First-principles data

compound & space group & functional & DOS near EF (about ±0.4 eV) [states/eV per atom] \\
\hline
trigonal Rh₂SrAs₂ & P3₂21 & PBEsol & 0.299 \\
orthorhombic AuSrSb & Amm2 & PBEsol & 0.272 \\